DFT results

monoclinic (P21/c) HfO2 with Mg on 3.12% of the cation sites and compensating vacancies on 1.56% of the O sites, clamped to the polar phase's (001) plane at +2% biaxial strain, in its own lowest orientation, one quasi-random Hf31MgO63 cell by r2SCAN+rVV10 => effective coordination number of Mg 5.8, d_mean(Mg), bond length 2.115 Å, effective coordination number of Hf 6.6, d_mean(Hf), bond length 2.121 Å, effective coordination number of O 3.4, d_mean(O), bond length 2.123 Å
Hf0.5Zr0.5O2:Mg (3.12 cat%) in the monoclinic P21/c phase with compensating V_O on 1.56% of sites, in-plane lattice fixed to the polar phase's (111) plane at 0% biaxial strain, most stable orientation of this phase, one Zr16Hf15MgO63 special quasirandom structure by r2SCAN+rVV10 (remark: the monoclinic phase is strongly distorted) => effective coordination number of Mg 5.2, d_mean(Mg), bond length 2.107 Å, effective coordination number of Hf 6.2, d_mean(Hf), bond length 2.115 Å, effective coordination number of Zr 6.2, d_mean(Zr), bond length 2.127 Å
polar Pca2₁ phase of ZrO2 with 3.12 cat.% Mg and compensating vacancies on 1.56% of O sites, in-plane lattice fixed to the polar phase's (001) plane at -2% biaxial strain, most stable orientation of this phase, one Zr31MgO63 special quasirandom structure by r2SCAN+rVV10 => effective coordination number of Mg 5.5, d_mean(Mg), bond length 2.108 Å, effective coordination number of Zr 6.6, d_mean(Zr), bond length 2.140 Å, effective coordination number of O 3.4, d_mean(O), bond length 2.138 Å